DFT results

PdIn2SiSe6 (space group I41/amd) was studied in r2SCAN+rVV10, where its net magnetization equals 0.0 Bohr magnetons per atom.
Within r2SCAN+U, Fe15O24Sc (space group R-3, #148) is found to have a bulk modulus of 200 GPa.
CoFeSe3 (space group Pca21, #29) was studied in r2SCAN+rVV10 (remark: the magnetic order is undecided), where its maximum on-site magnetic moment equals 3.12 μ_B, its magnetisation μ_0M equals 0.12 T, its abs(P(E_F)) equals 93 % and its energy of the lowest non-ferromagnetic order relative to the ferromagnetic state equals -155 meV per magnetic atom.
Within r²SCAN, Ga3O4 (space group R3m, #160) is found to have a V/N of 12 Å^3/atom.
BiNbSb (space group C2/m, #12) was studied in the learned potential PET-MAD, at its own relaxed structure and not DFT's, where its V_0 (MLIP-relaxed structure) equals 24.30 Å^3/atom, its formation energy from a machine learning potential at its own optimized geometries equals -0.118 eV atom⁻¹ and its ΔE_MLIP vs. competing phases (all phases MLIP-relaxed) equals 107 meV atom⁻¹.
Within r²SCAN, WMoCr2C4 (space group R-3m) (no spin) is found to have a bulk modulus of 350 GPa.
Within r²SCAN, VCr3Si8 (space group P4/mmm) is found to have a bulk modulus of 205 GPa.
Within rev-vdW-DF2, SbSe7Sn4 (space group Cm, #8) is found to have a density ρ of 5.85 g/cm^3, a formation energy ΔE_cp relative to the most competing phases of 25 meV atom⁻¹ and a density of states at the Fermi level of 0.38 per eV per atom.
BaCuGe2Rh (space group I-4m2, #119) was studied in r2SCAN+rVV10, where its shear modulus G equals 25 GPa and its tensile modulus equals 66 GPa.
ZrAs2O5 (space group C2/c) was studied in r2SCAN+rVV10, where its formation energy from the elements equals -2.2 eV atom⁻¹.
CdI4Sr (space group Cmcm, #63) was studied in r2SCAN+rVV10, where its bulk modulus equals 14 GPa.
GeInO6Ru (space group P-31c, #163) was studied in HSE, where its calculated smallest direct band-gap energy E_g,dir equals 2.45 eV.
The (100) surface plane of TiW (space group Fd-3m, #227) was studied in r2SCAN+rVV10, where its E_surf equals 3.0 J m-2.
Within r²SCAN, AlCsF6Mg (space group Imma, #74) is found to have a shear modulus G of 43 GPa and a tensile modulus of 106 GPa.
rock salt MnO was studied in r2SCAN+U, where its maximum on-site magnetic moment equals 4.25 μ_B, its magnetisation μ_0M equals 0.00 T and its energy of the lowest non-ferromagnetic order relative to the ferromagnetic state equals -71 meV per magnetic atom. When it is measured, the ordered moment is 5 μB (for Mn, neutron diffraction).
Within r²SCAN, BaGa3O5Sb (space group Cm, #8) is found to have a density ρ of 4.97 g/cm^3, a formation energy ΔE_cp relative to the most competing phases of 148 meV atom⁻¹ and a cohesive energy E_c of 4.67 eV atom⁻¹.
The (11-20) surface of Re2FeB (space group P63/mmc) was studied in r²SCAN, where its vacuum work function equals 4.5 eV.
Within r²SCAN, BC8Rb (space group P-62m, #189) is found to have a formation energy from the elements of -0.1 eV atom⁻¹.
Within r2SCAN+rVV10, GaNO6Zn2 (space group Cmc21, #36) is found to have a calculated smallest direct band-gap energy E_g,dir of 2.68 eV.
Ba3FeN5W (space group Pnma, #62) was studied in r²SCAN, where its maximum on-site magnetic moment equals 3.09 μ_B, its magnetisation μ_0M equals 0.00 T and its energy of the lowest non-ferromagnetic order relative to the ferromagnetic state equals -600 meV per magnetic atom.
Mn3MoNbP5 (space group Pnma, #62) was studied in r2SCAN+rVV10, where its formation energy from the elements equals -0.7 eV atom⁻¹.
CKN (space group P4/mmm, #123) was studied in r²SCAN, where its V/N equals 19 Å^3/atom.
Within r²SCAN, CuNi2Pd2 (space group I4/mmm, #139) is found to have a formation energy ΔE_cp relative to the most competing phases of 37 meV atom⁻¹ and a density of states at the Fermi level of 0.65 per eV per atom.
Zr6Pb3C2O (space group P63/mcm) was studied in r²SCAN, where its density ρ equals 9.11 g/cm^3, its formation energy ΔE_cp relative to the most competing phases equals 75 meV atom⁻¹, its cohesive energy E_c equals 6.05 eV atom⁻¹ and its density of states at the Fermi level equals 0.45 per eV per atom.
Within r²SCAN, AlB2-type B2Mo is found to have a shear modulus G of 172 GPa and a tensile modulus of 437 GPa. In experiments on B2Mo (phase not stated), the Young's modulus is 569 GPa.
CHf2N3Zr2 (space group R-3m, #166) was studied in r²SCAN, where its shear modulus G equals 175 GPa and its tensile modulus equals 429 GPa.
NiV2O5 (space group P-1) was studied in r2SCAN+U, where its density ρ equals 4.54 g/cm^3 and its formation energy ΔE_cp relative to the most competing phases equals 24 meV atom⁻¹.
Within r2SCAN+rVV10, CN3Ta (space group P63/m, #176) is found to have a formation energy from the elements of -0.6 eV atom⁻¹.
Within r²SCAN, the (310) surface plane of AlCo4Mn3 (space group Im-3m, #229) is found to have an E_surf of 2.4 J m-2.
Within HSE, CuLa2O6Ti (space group I-4m2, #119) is found to have a net magnetization of 0.0 Bohr magnetons per atom.
FeGaMg (space group P4/nmm, #129) was studied in r²SCAN, where its net magnetization equals 0.0 Bohr magnetons per atom.
Al2As4SnZn (space group I-42m, #121) was studied in HSE, where its calculated smallest direct band-gap energy E_g,dir equals 1.62 eV.